Calculated properties

Within r²SCAN with spin–orbit coupling, Co7Pd (P-6m2) is found to have a magnetic anisotropy constant of -0.090 MJ/m³ and a magnetic anisotropy energy of -0.0072 meV per magnetic atom.
Within r²SCAN+rVV10 with HSE06 band edges, oxygen replacing bromine (O_Br) in zinc(II) bromide (ZnBr2) (I41/acd, No. 142) (16d: 0, 0.25, 0.0) is found to have a transition level above valence band (+1/0) of 0.47 eV and a transition level below conduction band (+1/0) of 4.04 eV.
Zr5CoZn4 (P4/mmm, No. 123) was studied in r²SCAN with spin–orbit coupling, where its magnetic anisotropy constant equals 0.036 MJ/m³ and its magnetic anisotropy energy equals 0.040 meV per magnetic atom.
Within DFT-r2SCAN, Ti3Ir2Zn (P-3m1) is found to have a field gradient Vzz (Ir) of 8.02 ×10²¹ V/m², a field gradient's asymmetry (Ir) of 0.00, a quadrupole coupling size (Ir) of 158 MHz and a highest NQR line (Ir) of 79.2 MHz.